DFT results

RPBE//rev-vdW-DF2 run on reaction RuCp2* → Ru(Cp)* + (Cp)* on Al-terminated RuAl(100) precovered with 16.1 H per nm², supercell area of 1.61 nm² (remark: the saddle is mainly another motion than the bond's breaking; it binds differently on the clean surface; the clean surface's value is doubtful) finished: ΔE_a,app (covered − clean), with gas-phase reference states = -1.17 eV
r2SCAN+rVV10//rev-vdW-DF2 run on reaction AlH3(N(CH3)3)* → AlH2(N(CH3)3)* + H* on Ru(0001) precovered with 1.3 hfac per nm², 1.59 nm² cell, hfac: hexafluoroacetylacetonate (remark: the same calculation in rev-vdW-DF2 missed its lab check on clean surfaces' barriers; the clean surface's value is doubtful; the clean surface's cell may differ in width) finished: ΔE_a,app (covered − clean), with gas-phase reference states = -0.35 eV
rev-vdW-DF2 run on bond cleavage in HCOOH* yielding COOH* and H* on the (211) facet of Rh after preadsorption of 1.7 C5H4Et per nm², supercell area of 1.78 nm² (remark: this method missed its lab check on clean surfaces' barriers; the clean surface's cell may differ in width) finished: ΔE_a,app (covered − clean), with gas-phase reference states = 0.01 eV
optB88-vdW//rev-vdW-DF2 run on reaction IrF6* + Si* → IrF5* + SiF* on Si-terminated IrSi(011) (axes b < a < c) precovered with 7.6 Si per nm², supercell area of 1.57 nm² (remark: the same calculation in rev-vdW-DF2 missed its lab check on clean surfaces' barriers; the surface itself rearranges; the clean surface's value is doubtful; only an estimate, as no saddle converged; it binds differently on the clean surface; the top lies below the separated reactants or products) finished: ΔE_a,app (covered − clean), with gas-phase reference states = -1.97 eV